r2SCAN+rVV10 predicts that the reaction Mo(MeCp)(CO)2(NO) → Mo(MeCp)(CO)2* + NO* (Mo(MeCp)(CO)2(NO) = dicarbonyl(methylcyclopentadienyl)(nitrosyl)molybdenum) on clean cobalt (0001) surface (in-plane cell area 0.84 nm²) (remark: other bonds change too) has a q_Bader of the reacting Co atom at the transition state of -0.04 e, a q_Bader of the reacting Mo atom at the transition state of 1.35 e and a q_Bader of the reacting N atom at the transition state of -0.32 e.